Calculated properties

| Crystal | Space group | Theory | Result |
|---|---|---|---|
| TlUO3 | Pm-3m, no. 221 | r²SCAN+U | electron DOS effective mass 12 m_0; effective density of states in the conduction band at 300 K 1e+21 cm⁻³; splitting between the lowest CB and the next like-spin CB 0.00 eV; hole effective mass 12 m_0; hole DOS mass mdh 11 m_0; effective density of states at the valence band edge at 300 K 9.6e+20 cm⁻³ |
| In3AsP2 | Cc, no. 9 | GW (G0W0@r²SCAN) | calculated band gap 1.04 eV |
| Ti3Pt2Ga4 | C2/m | r²SCAN | NN Pt–Ga separation 2.51 Å; NN Ti–Ga separation 2.72 Å |
| AgCuBr6 | P-1, no. 2 | r²SCAN+rVV10 | 4d-projected electron count per Ag site in the occupied bands 9.6; occupied Ag 4d band centre relative to the VBM -3.65 eV; 3d-projected electron count per Cu site in the occupied bands 9.5; occupied Cu 3d band centre relative to the VBM -2.43 eV; 4p-projected electron count per Br site in the occupied bands 5.2; occupied Br 4p band centre relative to the VBM -2.64 eV |
| C18H10Cl8CuF4N2S2 | P-1, no. 2 | r²SCAN + spin-orbit coupling | Cu orbital moment for magnetization along [−0.32 1 0.22] 0.014 μ_B; Cu orbital moment for magnetization along [1 0.61 −0.77] 0.024 μ_B |
| NaBBr3 | P21/c | r²SCAN+rVV10 shifted to the HSE06 gap | long-wavelength index of refraction 1.86; high-frequency dielectric constant ε∞ 3.44; index of refraction at 589 nm 1.89; long-wavelength birefringence 0.054; birefringence at a wavelength of 589 nm 0.058; reciprocal dispersive power 35 |
| La2Pd3AgZn4 | P-4m2, no. 115 | r²SCAN | wavelength of the reflectance dip 390 nm; dip reflectivity R_dip 44 % |
| Rb3NaCu2F9 | P-3m1 | r²SCAN | enthalpy of formation -2.51 eV per atom |